With DD-PBE0 on HSE06 geometries, we obtain for a complex of a Cl-on-O substitution and a Sc-on-Zr substitution (ClO–ScZr) in monoclinic zirconium dioxide (P21/c) (charge +1, spin 1/2, on the O site with 3 Zr at a mean 2.09 Å, about C1 symmetry, nucleus: Cl with 3 O at 2.40 to 2.73 Å, 1 Sc at 2.41 Å and 3 Zr at 2.54 to 3.09 Å, part of the defect, 2.4 Å from the atom with the most spin) (remark: this charge is never the stable one; the sign means little, as η is near 1) a quadrupolar coupling constant CQ of chlorine-35 of -16.2 MHz.

Calculations on a complex of a Cl-on-C substitution and a Sc-on-Si substitution (ClC–ScSi) in 4H-silicon carbide (P63mc) (4H polytype, charge +1, spin 1/2, on the quasi-cubic site of C and the quasi-cubic site of Si, about Cs symmetry, nucleus: Cl with 3 Si at 2.24 to 2.53 Å and 1 Sc at 2.49 Å, part of the defect, 2.53 Å from the atom with the most spin) with hybrid DFT (HSE06) (remark: the sign means little, as η is near 1) yield a quadrupolar coupling constant CQ of chlorine-35 of 15.8 MHz and a η of 0.91.